compound	symmetry	case	theory	lowering of the step energy by relaxation (per period) [meV]	number of missing neighbours per period (within 3.09 Å, beyond the terraces')	step period [Å]	step height [Å]
ruthenium monoaluminide (RuAl)	Pm-3m, cubic	step along [010] on the Al-ended (100) surface, unreconstructed, one layer high, from the vicinal (401) surface with terraces 11.9 Å wide, second lowest-energy edge termination in PBEsol at midway chemical potentials, whose least coordinated atom is Al with 8 neighbours, with 0.5 fewer Al atoms per period than the crystal and its terraces would have	DFT (PBEsol)	-230	2	2.98	2.98